Calculated properties

Compound	Case	Functional	Remark	Effective coordination number in cation layer 1 (counted from the polarization's positive face)	Effective coordination number in cation layer 2 (counted from the polarization's positive face)	Effective coordination number in cation layer 3 (counted from the polarization's positive face)	Effective coordination number in cation layer 4 (counted from the polarization's positive face)	Effective coordination number in cation layer 5 (counted from the polarization's positive face)	Effective coordination number in cation layer 6 (counted from the polarization's positive face)
Pca2_1 ZrO2 (001) slab in vacuum (12 cation layers)	polar axis c, with 1 × (OH⁻ added on the positive face and H⁺ added on the negative face) per 27 Å² cell	r2SCAN+rVV10	not checked against measurements	5.5	6.8	6.8	6.8	6.8	6.8